Calculated properties

crystal	space group	method	remark	formation energy [eV per atom]
Zn7S3TeSe3	Cm	MACE-MPA-0 (machine-learned potential)	-	-0.70
tetragonal InPtRhSc	I-4m2	MACE-MPA-0 (machine-learned potential)	-	-0.88
Ti2Ru	Cmcm	r2SCAN-L	doubtful: it includes the strain energy of another functional's geometry	-0.54
K4InBr5	I4/m	r2SCAN+D4	-	-1.86
orthorhombic Cs<sub>3</sub>H<sub>4</sub>Pd<sub>2</sub>Rb	Amm2	HSE	-	-0.31
monoclinic Ag<sub>3</sub>GaLa<sub>2</sub>O<sub>6</sub>	C2/m	HSE	-	-1.84
orthorhombic Al<sub>2</sub>Ga<sub>2</sub>MgO<sub>8</sub>Zn	Imm2	DFT-LDA	-	-2.66
orthorhombic In<sub>2</sub>NSb	Pmc2<sub>1</sub>	LAK	doubtful: it includes the strain energy of another functional's geometry	0.02
tetragonal InLaO	P4/nmm	GGA-PBEsol	-	-2.12
monoclinic As<sub>2</sub>S<sub>2</sub>Se	P2<sub>1</sub>/c	DFT-LDA	doubtful: it includes the strain energy of another functional's geometry	-0.12
CsRbNa2SeS	Imm2	BLYP	doubtful: it includes the strain energy of another functional's geometry	-1.30
LiRhSe2	P-3m1	HSE	doubtful: it includes the strain energy of another functional's geometry	-0.96
tetragonal Si<sub>2</sub>V<sub>3</sub>	P4/mbm	optB86b-vdW	doubtful: it includes the strain energy of another functional's geometry	-0.48
rhombohedral BaIrNiZn	R3m	r²SCAN	-	-0.24
rhombohedral Co<sub>3</sub>Fe<sub>2</sub>	R-3m	r²SCAN	not the ground state; doubtful: it includes the strain energy of another functional's geometry	0.05
orthorhombic Ir<sub>2</sub>Nb<sub>3</sub>Ta<sub>4</sub>W	Amm2	HSE	-	-0.36
tetragonal NNi<sub>2</sub>Si<sub>2</sub>Sr	I4/mmm	GGA-PBEsol	-	-0.84
cubic Ga<sub>2</sub>PdRu	Fm-3m	HSE	doubtful: it includes the strain energy of another functional's geometry	-0.60
monoclinic MgS<sub>2</sub>Te<sub>2</sub>Zn<sub>3</sub>	Pm	SevenNet-0 (machine-learned potential)	-	-0.69
rhombohedral ScSe<sub>3</sub>Si	R-3	rVV10	-	-1.02
orthorhombic Br<sub>3</sub>ClLi<sub>8</sub>O<sub>2</sub>	Amm2	DFT-LDA	-	-1.98
monoclinic AlNa<sub>2</sub>ScSe<sub>3</sub>Te	C2/m	vdW-DF2	doubtful: it includes the strain energy of another functional's geometry	-1.18
tetragonal GeYZr	P4/nmm	PET-MAD-S 1.6 (machine-learned potential)	-	-0.84
HfMnAu4	P4/mmm	r²SCAN	doubtful: it includes the strain energy of another functional's geometry	-0.45